First-principles data

PET-OMAD-S (machine-learned potential) run on InBN₂ (R3m, #160) finished: minimum optical phonon frequency ω_min at the Γ point (imaginary modes negative) = 192.8 1/cm